DFT results

Within r2SCAN+rVV10//rev-vdW-DF2, CO2 adsorbed on Al-terminated NiAl(100) (remark: the same calculation in rev-vdW-DF2 missed its lab check on binding energies) is found to have a harmonic free energy of adsorption at 10 Pa and 200 °C of -1.21 eV, a harmonic free energy of adsorption at 10 Pa and 300 °C of -0.95 eV and a harmonic free energy of adsorption at 10 Pa and 400 °C of -0.71 eV.
cyclo-[CH2CH2CH2CH2CH2] on Al-terminated Ni2Al3(10-11) was studied in r2SCAN+rVV10//rev-vdW-DF2 (remark: the same calculation in rev-vdW-DF2 missed its lab check on binding energies), where its harmonic free energy of adsorption at 10 Pa and 200 °C equals 0.70 eV, its harmonic free energy of adsorption at 10 Pa and 300 °C equals 0.93 eV and its harmonic free energy of adsorption at 10 Pa and 400 °C equals 1.15 eV.
BH2OC(CF3)(CHC(CF3)(O)) adsorbed on Ir(100) was studied in r2SCAN+rVV10//rev-vdW-DF2 (remark: the same calculation in rev-vdW-DF2 missed its lab check on binding energies; a lower, chelated state may have been missed; some starts fell apart, so it may be short-lived), where its harmonic free energy of adsorption at 10 Pa and 200 °C equals -1.14 eV, its harmonic free energy of adsorption at 10 Pa and 300 °C equals -0.83 eV and its harmonic free energy of adsorption at 10 Pa and 400 °C equals -0.53 eV.
Within RPBE//rev-vdW-DF2, Rh(CH2CHCH2)(CO)2(ads) on Rh(100) (remark: the same calculation in rev-vdW-DF2 missed its lab check on binding energies) is found to have a harmonic free energy of adsorption at 10 Pa and 200 °C of -0.31 eV, a harmonic free energy of adsorption at 10 Pa and 300 °C of 0.00 eV and a harmonic free energy of adsorption at 10 Pa and 400 °C of 0.29 eV.
Within rev-vdW-DF2, CH3CCH adsorbed on Al/Cu-terminated η2-CuAl(001) (axes b < c < a) (remark: this method missed its lab check on binding energies) is found to have a harmonic free energy of adsorption at 10 Pa and 200 °C of -0.67 eV, a harmonic free energy of adsorption at 10 Pa and 300 °C of -0.41 eV and a harmonic free energy of adsorption at 10 Pa and 400 °C of -0.15 eV.
atomic F adsorbed on Al/Ru-terminated RuAl(110) was studied in rev-vdW-DF2 (remark: this method missed its lab check on binding energies), where its harmonic free energy of adsorption at 10 Pa and 200 °C equals -3.79 eV, its harmonic free energy of adsorption at 10 Pa and 300 °C equals -3.59 eV and its harmonic free energy of adsorption at 10 Pa and 400 °C equals -3.39 eV.
Within optB88-vdW//rev-vdW-DF2, AlI3 on θ-CuAl2(101), Al/Cu termination (remark: the same calculation in rev-vdW-DF2 missed its lab check on binding energies) is found to have a harmonic free energy of adsorption at 10 Pa and 200 °C of -0.66 eV, a harmonic free energy of adsorption at 10 Pa and 300 °C of -0.40 eV and a harmonic free energy of adsorption at 10 Pa and 400 °C of -0.14 eV.
CH3CHCH2 adsorbed on Si-terminated Mo5Si3(110) was studied in rev-vdW-DF2 (remark: this method missed its lab check on binding energies), where its harmonic free energy of adsorption at 10 Pa and 200 °C equals -0.05 eV, its harmonic free energy of adsorption at 10 Pa and 300 °C equals 0.22 eV and its harmonic free energy of adsorption at 10 Pa and 400 °C equals 0.49 eV.
Within rev-vdW-DF2, AlHI2* on Al-terminated D0₂₃ (tI16) ZrAl3(110) (remark: this method missed its lab check on binding energies) is found to have a harmonic free energy of adsorption at 10 Pa and 200 °C of -1.20 eV, a harmonic free energy of adsorption at 10 Pa and 300 °C of -0.93 eV and a harmonic free energy of adsorption at 10 Pa and 400 °C of -0.66 eV.
cyclo[CH(SiH3)CHCHCHCH] adsorbed on Ni/Si-terminated NiSi(010) (axes b < a < c) was studied in rev-vdW-DF2 (remark: this method missed its lab check on binding energies), where its harmonic free energy of adsorption at 10 Pa and 200 °C equals -1.14 eV, its harmonic free energy of adsorption at 10 Pa and 300 °C equals -0.81 eV and its harmonic free energy of adsorption at 10 Pa and 400 °C equals -0.49 eV.
Within r2SCAN+rVV10//rev-vdW-DF2, the C2H2 adsorbate on a Si/Ti-terminated (131) slab of C54-type TiSi2 (bulk axes a < b < c) (remark: the same calculation in rev-vdW-DF2 missed its lab check on binding energies) is found to have a harmonic free energy of adsorption at 10 Pa and 200 °C of -1.81 eV, a harmonic free energy of adsorption at 10 Pa and 300 °C of -1.55 eV and a harmonic free energy of adsorption at 10 Pa and 400 °C of -1.29 eV.
Within RPBE//rev-vdW-DF2, SiF2 adsorbed on Pt(111) (remark: the same calculation in rev-vdW-DF2 missed its lab check on binding energies) is found to have a harmonic free energy of adsorption at 10 Pa and 200 °C of -1.45 eV, a harmonic free energy of adsorption at 10 Pa and 300 °C of -1.19 eV and a harmonic free energy of adsorption at 10 Pa and 400 °C of -0.94 eV.